Simulation summary

According to r²SCAN, an O atom (bonded to 2 In, 1 Ga and 1 Zn; 3.59 Å from the defect) at interstitial H (charge -1; as a hydroxyl; nearest metals Ga at 2.6 Å, In at 2.7 Å, In at 2.7 Å, In at 2.9 Å and Zn at 3.0 Å) in low-density a-InGaZnO4 (ρ = 5.24 g/cm³) (remark: not checked against measurements; a learned potential made the glass; metals trap two of the electrons, and in HSE06 such forms are almost never as stable as charge +1; includes a lasting rearrangement of the glass; without the cell's charged background, about 0.2 eV higher per unit of positive charge; with the core hole its sign may differ) has an initial-state O 1s binding-energy shift (relative to its element's mean in the defect-free film) of 0.13 eV and an initial-state O 1s binding-energy shift (relative to the same atom without the defect) of -0.04 eV.